Computed values

## TiRh4Zn2Ge (titanium rhodium zinc germanide) (space group P4/mmm)
DFT-LDA results
density of states within about 0.2 eV of the Fermi level: 0.315 states/eV per atom

## Bi2ClS3ScSe (space group Cm), (001) plane strained biaxially by +1.5%
HSE06 hybrid DFT results
lattice constant a: 12.88 Å
lattice constant b: 3.891 Å
lattice constant c: 9.608 Å
density: 5.398 g/cm³
mean distance to the nearest neighbour: 2.695 Å
shortest distance from Cl to its first shell of neighbours: 3.158 Å

## Nb2MoO8 (niobium molybdenum oxide) (space group Cmm2), lattice parameters set to V2MoO8 values
r2SCAN meta-GGA results
computed smallest direct gap: 2.293 eV

## Ta3MoN2 (space group P3m1), +3% biaxial strain in the (0001) plane
HISS+SOC results
volume: 13.2 Å³/atom

## BCaMg2N3 (space group I4/mmm)
DFT (PBEsol) results
elastic constant C13: 65.64 GPa
elastic constant C33: 163.2 GPa
elastic constant C44: 23.50 GPa
Poisson's ratio (Hill average): 0.326
longitudinal speed of sound in a polycrystal: 7.522 km/s
transverse speed of sound in a polycrystal: 3.823 km/s

## Hg3S2Se (space group P63mc)
Stillinger-Weber (force field) results
volume: 26.1 Å³/atom

## Ga2Te3 (gallium telluride) (space group Imm2)
HSE06 hybrid DFT results
computed band gap: 0.99 eV
experiment: Ga2Te3 (sphalerite type, F-43m): band gap 1.1 eV

## CrAu5 (space group C2/m), -1% uniaxial strain along [001]
r2SCAN meta-GGA results
magnetic moment: 0.00 μB/atom

## Hf-Ga compound Hf3Ga2 (space group P4/mbm)
DFT-LDA results
density of states within about 0.2 eV of the Fermi level: 0.976 states/eV per atom

## La-Fe-Cu-Al compound LaFeCuAl5 (space group Imm2)
MACE-MPA-0 (machine-learned potential) results
shear modulus (Hill average): 53.00 GPa
Young's modulus (Hill average): 133.7 GPa
Poisson's ratio (Hill average): 0.262
longitudinal speed of sound in a polycrystal: 5.927 km/s
transverse speed of sound in a polycrystal: 3.367 km/s
elastic Debye temperature: 429.6 K

## O2S (space group Aea2), under 3 GPa
r2SCAN meta-GGA results
electron effective mass: 1.97 m_e

## NpF4 (neptunium fluoride) (space group I41/amd)
DFT (PBEsol) results
largest spin moment on one atom: 2.589 μB

## Ni-Au-Ag compound NiAuAg4 (space group P4/mmm)
PET-OMat-S (machine-learned potential) results
shear modulus (Hill average): 7.92 GPa
Young's modulus (Hill average): 22.99 GPa
elastic constant C11: 80.82 GPa
elastic constant C12: 80.30 GPa
elastic constant C13: 74.63 GPa
elastic constant C33: 94.92 GPa

## C16H4F10N4 (space group P-1), under 2 GPa
rVV10 results
remark: doubtful
hole mass (harmonic mean over directions): 2.347 m_e

## Br2IOTa (space group C2/m)
r²SCAN+D3(BJ) results
computed band gap: 1.77 eV

## Ag2CaLa2S6Sr (space group Pm)
mBJ results
computed smallest direct gap: 2.120 eV

## MnCo2Al (space group Fm-3m), +1.5% biaxial strain in the (001) plane
r2SCAN meta-GGA results
magnetic moment: 1.17 μB/atom
experiment: unstrained MnCo2Al (L2_1 Heusler, Fm-3m): saturation moment per atom 1.01 μB

## Cs2NiRhS4 (cesium nickel rhodium sulfide) (space group P2/c)
r²SCAN+rVV10 results
computed band gap: 0.00 eV

## Cl4Cu4I2NaRb (space group Pm)
r2SCAN meta-GGA results
electron effective mass: 0.39 m_e

## PuAl3 (space group Pm-3m), +4.5% biaxial strain in the (001) plane, other dimensions held
HSE06 hybrid DFT results
remark: doubtful: the cells may be in different spin or electronic states, so their differences needn't come from the stated change
density of states within about 0.4 eV of the Fermi level: 0.331 states/eV per atom

## GdKSSe (space group R3m)
r2SCAN meta-GGA results
elastic constant C33: 67.00 GPa
elastic constant C44: 26.45 GPa
largest spin moment on one atom: 6.770 μB
Poisson's ratio (Hill average): 0.225
longitudinal speed of sound in a polycrystal: 4.112 km/s
transverse speed of sound in a polycrystal: 2.449 km/s

## CdI2-type S2Si
rev-vdW-DF2 results
formation energy: -0.69 eV/atom
experiment: S2Si (Ibam): formation enthalpy -250.6 kJ/mol (298 K)

## C4HfNbTaTi (space group P-1), (100) plane strained biaxially by -0.8%
HSE06 hybrid DFT results
computed band gap: 0.00 eV

## Pt-Ni compound PtNi4 (space group I4/m), +2.4% equibiaxial strain in (001), other strain components zero
DFT (PBEsol) results
computed band gap: 0.00 eV